Calculated properties

hexagonal cobalt (P63/mmc), unsupported 1.84-nm-thick nanosheet with (11-20) faces, made, 15 atomic layers by GGA-PBEsol (remark: a lower magnetic state may have been missed) => largest local magnetic moment on any atom 1.87 μ_B, minimum atomic magnetic moment m_min (negative when opposite to the largest moment) 1.57 μ_B, net magnetic moment per 30-atom cell (sum of atomic moments) 48.70 μ_B
cubic osmium monosilicide (Pm-3m), freestanding [100]-oriented nanowire, 0.94 nm in diameter,, 16 atoms per repeat, as Os8Si8 by PBEsol on rescaled r2SCAN geometries (remark: functionals differ widely on its moments; its moments gain little, and may vanish with more k-points) => largest local magnetic moment on any atom 0.00 μ_B
Al3Hf (I4/mmm), free-standing 0.23 nm thick (112) film, D022 structure, 1 atomic layer by RPBE on rescaled r2SCAN geometries (remark: the relaxation wasn't fully converged; functionals differ widely on its moments) => largest local magnetic moment on any atom 0.00 μ_B
Ti (P63/mmc), free-standing 3.94 nm thick (0001) film, 17 atomic layers by r²SCAN (remark: magnetic here, unlike the bulk, perhaps spuriously; functionals differ widely on its moments) => largest local magnetic moment on any atom 0.92 μ_B, minimum atomic magnetic moment m_min (negative when opposite to the largest moment) -0.28 μ_B, net magnetic moment per 17-atom cell (sum of atomic moments) 1.40 μ_B
cubic intermetallic ScAl (Pm-3m), freestanding [100]-oriented nanowire, 0.6 nm in diameter,, 5 atoms per repeat, as Al3Sc2 by PBEsol on rescaled r2SCAN geometries (remark: functionals differ widely on its moments) => largest local magnetic moment on any atom 0.05 μ_B, minimum atomic magnetic moment m_min (negative when opposite to the largest moment) 0.00 μ_B, net magnetic moment per 5-atom cell (sum of atomic moments) 0.11 μ_B
monoclinic gallium oxide (C2/m), cleavage along the (-201) plane, β-gallia-type structure, axes b < c < a, β = 104°, cut between atomic planes 1.07 Å apart, with Ga outermost on both sides by r²SCAN => largest magnetic moment on any atom after rigid separation by 3.6 Å 0.14 μ_B, max. atomic magnetic moment (rigid cleavage, fully separated) 0.18 μ_B